First-principles data

compound, space group, case, functional, remark, result
hydrogen-terminated silicon (100)-(2×1) with singly capped dimer atoms and 3.4 × 10¹⁴ cm⁻² of bromine in place of hydrogen, -, "recoil ejection of SiBr from the surface, single 19.03 eV recoil event, entire SiBr fragment knocked perpendicularly away from the surface, initially held by 3 Si–Si bonds with its Si atom 2.07 Å lower than the highest atom, lateral cell area 1.18 nm², 0 K", r2SCAN molecular dynamics, -, change in SiBr height from 0 to 9.03 fs 0.52 Å; change in SiBr height from 0 to 18.41 fs 1.04 Å; change in SiBr height from 0 to 28.05 fs 1.53 Å; change in SiBr height from 0 to 38.02 fs 2.02 Å; change in SiBr height from 0 to 50.13 fs 2.57 Å; change in SiBr height from 0 to 60.99 fs 3.05 Å
amorphous Y2O3, -, "one N2 molecule, at one cell's bottleneck, centred 1.82 Å from the nearest atom of the undisturbed glass, closest contact N to O 2.18 Å, at the transition state", r2SCAN+rVV10, "a learned potential made the glass; bonds of the glass change; the gas is partly an ion, which semilocal DFT favours; a lower path may be missing", "harmonic wavenumber ν̃ of the highest-frequency guest mode in a rigid glass matrix 2270 cm-1; ω_harm of the guest (2nd highest mode, fixed host) 400 cm-1; 3rd largest harmonic wavenumber of the guest species with the host immobilized 330 cm-1; 4th highest guest harmonic frequency in the frozen-host approximation 310 cm-1; 5th highest guest harmonic frequency in the frozen-host approximation 270 cm-1"
amorphous indium zinc oxide with an atomic In:Zn ratio of 5:1, -, "O atom (bonded to 1 In and 3 Zn; 2.81 Å from the defect) at interstitial H (charge -1; as a hydroxyl; nearest metals Zn at 2.5 Å, Zn at 2.7 Å, In at 2.8 Å, In at 2.8 Å and In at 2.9 Å)", LAK on r2SCAN geometries, "such values missed their lab check; a learned potential made the glass; it may ionize in a larger cell; metals trap two of the electrons, and in HSE06 such forms are almost never as stable as charge +1; the sign means little, as η is near 1", NQCC C_Q for ¹⁷O -1.77 MHz
alpha-alumina, R-3c, "lanthanum-carbon pair (La_{Al}–C_{Al}), charge +2, spin 1/2, about C1 symmetry, nucleus: C with 3 O at 1.28 to 1.30 Å, part of the defect, 2.64 Å from the atom with the most spin", HSE06, -, smallest-magnitude principal value of the ¹³C hyperfine tensor -0.40 MHz; principal ¹³C hyperfine coupling constant of intermediate magnitude -0.80 MHz; largest-magnitude principal value of the ¹³C hyperfine tensor 1.39 MHz; core polarisation term of the ¹³C isotropic HFCC 0.01 MHz
ferroelectric orthorhombic hafnium oxide, -, "hydrogen-fluorine pair (H_{i}–F_{O}), charge -1, spin 1/2, on the O site with 3 Hf at a mean 2.10 Å, about C1 symmetry, nucleus: F with 1 H at 2.09 Å and 4 Hf at 2.09 to 2.67 Å, part of the defect, 2.54 Å from the atom with the most spin", r2SCAN on HSE06 geometries, this charge is never the stable one; the electron may be partly the host's own; in a test radical the isotropic part was over 25% off the all-electron value, Fermi contact hyperfine constant for ¹⁹F 73.5 MHz; ¹⁹F dipolar hyperfine coupling T (A∥ = A_iso + 2T) 23.4 MHz
hexacoordinate site on the (01-12) face of GaF3, -, "reaction Ga(NMe2)3* → Ga vacancy + Ga(NMe2)3(g) at a top Ga atom (originally bonded to 6 F), in-plane supercell area: 2.01 nm2", HSE06-D3(BJ)//r2SCAN+rVV10, not checked against measurements; a state may be metastable, ΔE_des of the etch product 4.83 eV
interstitial O in non-crystalline Ga2O3, -, "where it rests as peroxide at charge 0, bond lengths O–Ga 1.93, 1.95 Å on one end and O–Ga 1.93 Å on the other", DD-PBE0, "a learned potential made the glass; not checked against measurements, and a related check on crystals missed; a single hole may be bound too weakly; one site in one model; includes a lasting rearrangement of the glass", (0/-1) acceptor level below the conduction band 1.84 eV; (-1/-2) double acceptor level below the conduction band 2.50 eV; (-1/-2) double acceptor level above the valence band 2.47 eV
Mo(NH3)(PF3)5* → Mo(NH3)(PF3)4* + PF3* on the Mo/N-terminated β-Mo2N(001) surface, -, -, rev-vdW-DF2, "this method missed its lab check; a lower path, on which other bonds change too, may exist; only an estimate, as no saddle converged", "E_TS − E_IS, with the adsorbed reactant as initial state 1.32 eV"